DFT results

InMgZn (P6₃/mmc, #194) by r²SCAN -> reflectance (λ = 450 nm) 85 %, reflectance (λ = 550 nm) 83 %, reflectance (λ = 633 nm) 85 %, reflectance (λ = 650 nm) 85 %
SrPd11Si (C2/m) by r²SCAN -> reflectance (λ = 450 nm) 55 %, reflectance (λ = 550 nm) 58 %, reflectance (λ = 633 nm) 59 %, reflectance (λ = 650 nm) 60 %
AgAuSrZn₂ (Imm2, #44) by r²SCAN -> reflectance (λ = 450 nm) 71 %, reflectance (λ = 550 nm) 73 %, reflectance (λ = 633 nm) 78 %, reflectance (λ = 650 nm) 79 %
MgRuGe4 (I4/mcm) by r²SCAN -> reflectance (λ = 450 nm) 57 %, reflectance (λ = 550 nm) 55 %, reflectance (λ = 633 nm) 58 %, reflectance (λ = 650 nm) 58 %
niobium monosulfide (P-6m2, #187) by r²SCAN -> reflectance (λ = 450 nm) 47 %, reflectance (λ = 550 nm) 41 %, reflectance (λ = 633 nm) 31 %, reflectance (λ = 650 nm) 29 %
SrMgAgAu (R3m) by r²SCAN -> reflectance (λ = 450 nm) 63 %, reflectance (λ = 550 nm) 69 %, reflectance (λ = 633 nm) 69 %, reflectance (λ = 650 nm) 69 %
CuIrSr₂ (R3m, #160) by r2SCAN+rVV10 -> reflectance (λ = 450 nm) 45 %, reflectance (λ = 550 nm) 40 %, reflectance (λ = 633 nm) 43 %, reflectance (λ = 650 nm) 43 %
F₆Ni₂Rb (Fd-3m, #227) by r2SCAN+U -> reflectance (λ = 450 nm) 4 %, reflectance (λ = 550 nm) 2 %, reflectance (λ = 633 nm) 1 %, reflectance (λ = 650 nm) 1 %
NbO₃Sr (R-3c, #167) by r²SCAN -> reflectance (λ = 450 nm) 4 %, reflectance (λ = 550 nm) 15 %, reflectance (λ = 633 nm) 75 %, reflectance (λ = 650 nm) 78 %
Ca₂Ge₃Pt₄Rh (P-4m2, #115) by r²SCAN -> reflectance (λ = 450 nm) 45 %, reflectance (λ = 550 nm) 54 %, reflectance (λ = 633 nm) 61 %, reflectance (λ = 650 nm) 61 %
ScTiB4 (Immm) by r²SCAN -> reflectance (λ = 450 nm) 48 %, reflectance (λ = 550 nm) 50 %, reflectance (λ = 633 nm) 46 %, reflectance (λ = 650 nm) 46 %
AgNiY₂ (P4/mmm, #123) by r²SCAN -> reflectance (λ = 450 nm) 39 %, reflectance (λ = 550 nm) 44 %, reflectance (λ = 633 nm) 45 %, reflectance (λ = 650 nm) 46 %
Cu₂Ga₅Y₄ (P2/m, #10) by r²SCAN -> reflectance (λ = 450 nm) 50 %, reflectance (λ = 550 nm) 52 %, reflectance (λ = 633 nm) 55 %, reflectance (λ = 650 nm) 56 %
InNi₂Sc₂ (P4/mbm, #127) by r²SCAN -> reflectance (λ = 450 nm) 52 %, reflectance (λ = 550 nm) 53 %, reflectance (λ = 633 nm) 57 %, reflectance (λ = 650 nm) 58 %
PPd₅Tl (P4/mmm, #123) by r²SCAN -> reflectance (λ = 450 nm) 57 %, reflectance (λ = 550 nm) 63 %, reflectance (λ = 633 nm) 61 %, reflectance (λ = 650 nm) 61 %
B₂Ir₃Tm (P6/mmm, #191) by r²SCAN -> reflectance (λ = 450 nm) 47 %, reflectance (λ = 550 nm) 57 %, reflectance (λ = 633 nm) 53 %, reflectance (λ = 650 nm) 52 %
Ag₄Ca₃Mg₇ (C2/m, #12) by r²SCAN -> reflectance (λ = 450 nm) 75 %, reflectance (λ = 550 nm) 83 %, reflectance (λ = 633 nm) 85 %, reflectance (λ = 650 nm) 85 %
Bi₄CuRh₃Sr₂ (P-4m2, #115) by r2SCAN+rVV10 -> reflectance (λ = 450 nm) 30 %, reflectance (λ = 550 nm) 44 %, reflectance (λ = 633 nm) 52 %, reflectance (λ = 650 nm) 53 %
Y2Pt2Au (P4/mbm) by r²SCAN -> reflectance (λ = 450 nm) 47 %, reflectance (λ = 550 nm) 45 %, reflectance (λ = 633 nm) 48 %, reflectance (λ = 650 nm) 49 %
AgAl₃Ga₄Sr₂ (P-4m2, #115) by r²SCAN -> reflectance (λ = 450 nm) 58 %, reflectance (λ = 550 nm) 54 %, reflectance (λ = 633 nm) 51 %, reflectance (λ = 650 nm) 51 %
Au₂CuMg (Fm-3m, #225) by r²SCAN -> reflectance (λ = 450 nm) 69 %, reflectance (λ = 550 nm) 68 %, reflectance (λ = 633 nm) 82 %, reflectance (λ = 650 nm) 84 %
Ca₂In₃Pt₂Zn (Cm, #8) by r²SCAN -> reflectance (λ = 450 nm) 49 %, reflectance (λ = 550 nm) 48 %, reflectance (λ = 633 nm) 56 %, reflectance (λ = 650 nm) 58 %
Ca₃Zn₁₁ (Immm, #71) by r²SCAN -> reflectance (λ = 450 nm) 66 %, reflectance (λ = 550 nm) 67 %, reflectance (λ = 633 nm) 71 %, reflectance (λ = 650 nm) 72 %
CuSi₂Zr (I4/mmm, #139) by r²SCAN -> reflectance (λ = 450 nm) 54 %, reflectance (λ = 550 nm) 51 %, reflectance (λ = 633 nm) 54 %, reflectance (λ = 650 nm) 54 %
Mn₄NbPt (F-43m, #216) by r²SCAN -> reflectance (λ = 450 nm) 55 %, reflectance (λ = 550 nm) 60 %, reflectance (λ = 633 nm) 62 %, reflectance (λ = 650 nm) 62 %
MgPd₂Zn (P4/mmm, #123) by r²SCAN -> reflectance (λ = 450 nm) 50 %, reflectance (λ = 550 nm) 58 %, reflectance (λ = 633 nm) 65 %, reflectance (λ = 650 nm) 66 %
Ti3CO (C2/c) by r²SCAN -> reflectance (λ = 450 nm) 51 %, reflectance (λ = 550 nm) 55 %, reflectance (λ = 633 nm) 57 %, reflectance (λ = 650 nm) 57 %
AlGa₄IrSc (P4/mmm, #123) by r²SCAN -> reflectance (λ = 450 nm) 49 %, reflectance (λ = 550 nm) 55 %, reflectance (λ = 633 nm) 58 %, reflectance (λ = 650 nm) 59 %
Cu₃Pd₂Zn (C2/m, #12) by r²SCAN -> reflectance (λ = 450 nm) 53 %, reflectance (λ = 550 nm) 61 %, reflectance (λ = 633 nm) 66 %, reflectance (λ = 650 nm) 66 %
CeRh2Si2 (I4/mmm) by r²SCAN -> reflectance (λ = 450 nm) 45 %, reflectance (λ = 550 nm) 52 %, reflectance (λ = 633 nm) 56 %, reflectance (λ = 650 nm) 57 %
CuGa₄Ir₅ (P4/mmm, #123) by r²SCAN -> reflectance (λ = 450 nm) 46 %, reflectance (λ = 550 nm) 48 %, reflectance (λ = 633 nm) 51 %, reflectance (λ = 650 nm) 52 %
CuPd₅Sc₄ (P4/mmm, #123) by r²SCAN -> reflectance (λ = 450 nm) 35 %, reflectance (λ = 550 nm) 40 %, reflectance (λ = 633 nm) 50 %, reflectance (λ = 650 nm) 52 %